Calculated properties

Q: What does r2SCAN+rVV10 give for AlMe2Cl adsorbed on bare Ir(111) (coverage 0.98 per nm², intact) (remark: partly dissociated, with a bond stretched by over 18%)?
A: The minimum Al-Ir distance between adsorbate Al and surface Ir is 2.46 Å, the minimum Cl-Ir distance between adsorbate Cl and surface Ir is 2.48 Å, the minimum C-Ir distance between adsorbate C and surface Ir is 2.17 Å, the largest change in Al-C bond length on adsorption is 0.362 Å, the largest change in Al-Cl bond length on adsorption is 0.155 Å and the largest change in C-H bond length on adsorption is 0.014 Å.

Task: estimate the rev-vdW-DF2 result for AlF3 adsorbed on Al/Ir-terminated IrAl(110).
Answer: nearest surface Ir distance from adsorbate Al 2.46 Å, shortest adsorbate-surface Al-Al bond length 2.85 Å, nearest surface Al distance from adsorbate F 1.91 Å and longest Al-F bond length in the adsorbate 1.81 Å